## Ca4Mg3Al5 in P63/mmc
r²SCAN+rVV10 results
magnetic moment per atom: 0.00 μB/atom

## tetragonal Co₂Ge₂Y in I4/mmm, #139
r2SCAN results
magnetic moment per atom: 0.00 μB/atom

## monoclinic CoGe₂O₆Sr in C2/c, #15
r²SCAN+U results
magnetic moment per atom: 0.00 μB/atom

## tetragonal Cu₂Pt₅Y₃ in P4/mbm, #127
r2SCAN results
magnetic moment per atom: 0.00 μB/atom

## fergusonite LaNbO₄ in C2/c, #15
r²SCAN+U results
magnetic moment per atom: 0.00 μB/atom

## Fe5NiGa6 in Cmmm
r2SCAN results
magnetic moment per atom: 0.20 μB/atom

## Ru2Ge3 in Pbcn
r2SCAN results
magnetic moment per atom: 0.00 μB/atom

## orthorhombic NiP₂Ta in Pnma, #62
r2SCAN results
magnetic moment per atom: 0.00 μB/atom

## In7SbAs8S32 in I-4
HSEsol results
magnetic moment per atom: 0.00 μB/atom

## tetragonal As₄CdGeIn₂ in I4̄, #82
r²SCAN+rVV10 results
magnetic moment per atom: 0.00 μB/atom

## Ca5Au2Sb in I4/mcm
r²SCAN+rVV10 results
magnetic moment per atom: 0.05 μB/atom

## cubic Ge₁₆Mg₃₁Tl in I4̄3m, #217
B3LYP results
magnetic moment per atom: 0.00 μB/atom

## YCu8Ga7O16 in C2/m
PBEsol results
magnetic moment per atom: 0.00 μB/atom

## orthorhombic Ge₃Y in Cmcm, #63
r²SCAN+rVV10 results
magnetic moment per atom: 0.00 μB/atom

## tetragonal AuBr₅Cs₂ in P4/mmm, #123
r²SCAN+rVV10 results
magnetic moment per atom: 0.03 μB/atom

## orthorhombic Cu₅SnTh in Pnma, #62
r2SCAN results
magnetic moment per atom: 0.00 μB/atom

## orthorhombic BHg₃O₇Sb in Pna2₁, #33
r2SCAN results
magnetic moment per atom: 0.00 μB/atom

## orthorhombic BFeO₄Pb in Pnma, #62
r²SCAN+rVV10 results
magnetic moment per atom: 0.00 μB/atom

## orthorhombic STa₂ in Pbcm, #57
r2SCAN results
magnetic moment per atom: 0.00 μB/atom

## tetragonal Rh₅Ti in P4/mmm, #123
r2SCAN results
magnetic moment per atom: 0.00 μB/atom

## scheelite F₄LiY
r2SCAN results
magnetic moment per atom: 0.00 μB/atom

## Zr5MoN6 in C2/m
r2SCAN results
magnetic moment per atom: 0.00 μB/atom

## Ba2P2S6 in P21/c
r2SCAN results
magnetic moment per atom: 0.00 μB/atom

## monoclinic MgMo₂O₇ in P2₁/c, #14
SCAN results
magnetic moment per atom: 0.00 μB/atom